Formula  Space group  Functional  Result
cubic Cs2NaPmCl6  Fm-3m  r2SCAN+rVV10  average electron effective mass 1.70 mₑ
triclinic CdZn2(BO3)2  P1  DFT (r2SCAN)  calculated Eg 2.8 eV
monoclinic WO2IBr  Cc  r2SCAN+rVV10  first-neighbor distance r(W–O) 1.76 angstrom; first-neighbor distance r(W–Br) 2.48 angstrom; first-neighbor distance r(W–I) 2.68 angstrom
Rb2HgPdBr6  I4/mmm  r2SCAN+rVV10  first-neighbor distance r(Pd–Br) 2.46 angstrom; first-neighbor distance r(Hg–Br) 2.51 angstrom; first-neighbor distance r(Rb–Br) 3.86 angstrom